Simulation summary

Formula; Space group; System; Functional; Remark; Result
tetragonal ordered Cd0.2Zn0.8S0.2Se0.8; I-4m2, No. 119; (100) facet, 4.0 Å thick layer; DFT-r2SCAN; -; specific surface energy 0.34 J m-2
tetragonal SrLa4Se5; I4/mmm, No. 139; (110) facet, 6.0 Å thick layer; HSEsol; -; work function φ 2.48 eV
hexagonal Ta2RuFe3; P63/mmc, No. 194; (10-10) facet, 4.1 Å thick layer; DFT-HSE06; -; theoretical band gap 0.00 eV
ferroelectric lithium metaniobate; R3c, No. 161; Se at the Nb position (Se_Nb), substituted fraction x = 1/8; DFT (LDA); -; "total magnetic moment per cell 0.926 Bohr magnetons; largest local magnetic moment (spin contribution) 0.095 Bohr magnetons"
hexagonal Li2ZnSi; P63/mmc, No. 194; -; DFT-HSE06; -; theoretical band gap 0.00 eV
alpha-V2O5; Pmmn; Li substituting for V, 1 in 8; DFT-r2SCAN; -; "total magnetic moment per cell 2 Bohr magnetons; largest local magnetic moment (spin contribution) 0.713 Bohr magnetons"
monoclinic Cu2SiSe3; Cc, No. 9; (010) facet, 5.8 Å thick layer; PBEsol+U; doubtful: it includes the strain energy of another functional's geometry; specific surface energy 0.41 J m-2
rhombohedral ordered Cd0.2Hg0.2Zn0.6Te; R3m, No. 160; -; DFT-r2SCAN; -; conduction-band effective mass 0.08 m₀
tetragonal La2Sc2Bi2P; I4/mmm, No. 139; -; DFT-r2SCAN; -; near-Fermi-level density of states (DOS, window half-width ≈ 0.2 eV) 0.866 states/eV per atom
tetragonal Ca2LaCu; P4mm, No. 99; neutral Cu on the La site (Cu_La), relative to the pure elements, supercell of 32 atoms; DFT-r2SCAN; -; formation energy 1.07 eV
tetragonal Ir2Rh; I4/mmm, No. 139; (101) facet, 10.5 Å thick layer; MS0; -; work function φ 5.09 eV
hexagonal CaNi2Zn3; P6/mmm, No. 191; -; N12; doubtful; near-Fermi-level density of states (DOS, window half-width ≈ 0.4 eV) 0.461 states/eV per atom